Computed values

Within OFR2, CoPd in P-6m2 is found to have a V/N of 12.9 Å3/atom.
triclinic CaCoCrVSe6 in #1 was studied in r²SCAN (remark: the magnetic order is undecided), where its magnetization M equals 0.41 μB/atom.
orthorhombic cesium silver iodide Cs3AgI2 in #63 was studied in r²SCAN, where its formation enthalpy equals -1.15 eV/atom.
tetragonal cesium cobalt nitride Cs2CoN in #140 was studied in r²SCAN, where its maximum local moment m_max equals 1.89 μ_B, its magnetic polarization J equals 0.08 T, its magnitude of the spin polarisation of the Fermi-level density of states equals 42 % and its ferromagnetic stabilization energy relative to the lowest competing magnetic order equals -283 meV per magnetic atom.